{"formula": "Y3Pt4Ga4", "sg": "Immm", "xc": "r2SCAN meta-GGA", "nearest neighbours (Pt–Ga) [Å]": 2.56, "nearest neighbours (Y–Pt) [Å]": 2.96, "nearest neighbours (Y–Ga) [Å]": 3.05}
{"formula": "BaSi2O5 (barium disilicate)", "sg": "Pnma", "xc": "HSE06 hybrid DFT", "computed least direct gap [eV]": 6.63, "computed band gap with spin-orbit coupling [eV]": 6.58}